Formula; Space group; Method; Result
LaZrTiIr2; I-4m2, No. 119; r2SCAN meta-GGA; "interband ε2 (0.5 eV) 52; interband ε2 (0.75 eV) 28; interband ε2 (1 eV) 23; interband ε2 (1.25 eV) 23; interband ε2 (1.5 eV) 27; interband ε2 (2 eV) 18"
Y4Ru2Au; R-3m, No. 166; r2SCAN meta-GGA; "interband ε2 (3 eV) 11; interband ε2 (5 eV) 8.1"
Nb3NiAl2N; Fd-3m, No. 227; r2SCAN meta-GGA; "interband ε2 (3 eV) 15; interband ε2 (5 eV) 10"
MnNi8; I4/mmm, No. 139; r2SCAN meta-GGA; "interband ε2 (0.5 eV) 61; interband ε2 (0.75 eV) 38; interband ε2 (1 eV) 32; interband ε2 (1.25 eV) 27; interband ε2 (1.5 eV) 26; interband ε2 (2 eV) 26"
Pd3IrTe8; C2/m, No. 12; r²SCAN+rVV10; "interband ε2 (0.5 eV) 84; interband ε2 (0.75 eV) 61; interband ε2 (1 eV) 43; interband ε2 (1.25 eV) 36; interband ε2 (1.5 eV) 31; interband ε2 (2 eV) 23"
Hf2Pt2Sn; P4/mbm; r2SCAN meta-GGA; "interband ε2 (3 eV) 17; interband ε2 (5 eV) 9.5"
V2Ni9Ga; P4/mmm, No. 123; r2SCAN meta-GGA; "interband ε2 (3 eV) 17; interband ε2 (5 eV) 6.5"
Hf4GeC2As; P-6m2, No. 187; r2SCAN meta-GGA; "interband ε2 (0.5 eV) 56; interband ε2 (0.75 eV) 28; interband ε2 (1 eV) 22; interband ε2 (1.25 eV) 22; interband ε2 (1.5 eV) 25; interband ε2 (2 eV) 17"
Mg2PtCu; P4/mmm, No. 123; r2SCAN meta-GGA; "interband ε2 (3 eV) 7.0; interband ε2 (5 eV) 3.8"
MgTi4Zn5; P4/mmm; r2SCAN meta-GGA; "interband ε2 (0.5 eV) 42; interband ε2 (0.75 eV) 26; interband ε2 (1 eV) 30; interband ε2 (1.25 eV) 29; interband ε2 (1.5 eV) 26; interband ε2 (2 eV) 19"
Rh5Ir2Zn; I4/mmm, No. 139; r2SCAN meta-GGA; "interband ε2 (3 eV) 17; interband ε2 (5 eV) 5.2"
Hf4InGaP2; P-6m2; r2SCAN meta-GGA; "interband ε2 (0.5 eV) 51; interband ε2 (0.75 eV) 39; interband ε2 (1 eV) 33; interband ε2 (1.25 eV) 27; interband ε2 (1.5 eV) 23; interband ε2 (2 eV) 19"
Sc3Pd2Ag; P4/mmm, No. 123; r2SCAN meta-GGA; "interband ε2 (3 eV) 6.0; interband ε2 (5 eV) 11"
Sr2PdAu3Ga4; P-4m2, No. 115; r2SCAN meta-GGA; "interband ε2 (0.5 eV) 70; interband ε2 (0.75 eV) 60; interband ε2 (1 eV) 44; interband ε2 (1.25 eV) 31; interband ε2 (1.5 eV) 23; interband ε2 (2 eV) 15"
BiAuSe; P3m1, No. 156; r²SCAN+rVV10; "interband ε2 (0.5 eV) 7.6; interband ε2 (0.75 eV) 34; interband ε2 (1 eV) 61; interband ε2 (1.25 eV) 79; interband ε2 (1.5 eV) 92; interband ε2 (2 eV) 38"
Li3PrBi2; P-3m1, No. 164; r2SCAN meta-GGA; "interband ε2 (0.5 eV) 0.25; interband ε2 (0.75 eV) 0.11; interband ε2 (1 eV) 5.5; interband ε2 (1.25 eV) 10; interband ε2 (1.5 eV) 17; interband ε2 (2 eV) 14"
Sr2CuZnGa2; Ibam, No. 72; r2SCAN meta-GGA; "interband ε2 (0.5 eV) 39; interband ε2 (0.75 eV) 19; interband ε2 (1 eV) 18; interband ε2 (1.25 eV) 15; interband ε2 (1.5 eV) 14; interband ε2 (2 eV) 21"
BaZnAs2; Cmcm, No. 63; r²SCAN+rVV10; "interband ε2 (3 eV) 12; interband ε2 (5 eV) 9.2"
Y4MgRh5; P4/mmm, No. 123; r2SCAN meta-GGA; "interband ε2 (0.5 eV) 77; interband ε2 (0.75 eV) 43; interband ε2 (1 eV) 34; interband ε2 (1.25 eV) 22; interband ε2 (1.5 eV) 16; interband ε2 (2 eV) 11"
AgSnIrS3; Cmcm, No. 63; r2SCAN meta-GGA; "interband ε2 (0.5 eV) 8.2; interband ε2 (0.75 eV) 11; interband ε2 (1 eV) 3.2; interband ε2 (1.25 eV) 3.2; interband ε2 (1.5 eV) 3.3; interband ε2 (2 eV) 6.7"
Y6SbAs2S3; C2/m, No. 12; r2SCAN meta-GGA; "interband ε2 (3 eV) 6.9; interband ε2 (5 eV) 7.2"
Ca2RhPt3Ga4; P-4m2, No. 115; r2SCAN meta-GGA; "interband ε2 (0.5 eV) 71; interband ε2 (0.75 eV) 68; interband ε2 (1 eV) 40; interband ε2 (1.25 eV) 26; interband ε2 (1.5 eV) 27; interband ε2 (2 eV) 18"
Y2AgAu2; P4/mbm, No. 127; r2SCAN meta-GGA; "interband ε2 (3 eV) 6.9; interband ε2 (5 eV) 6.4"
IrPd2Ga2; Cmmm, No. 65; r2SCAN meta-GGA; "interband ε2 (3 eV) 12; interband ε2 (5 eV) 8.1"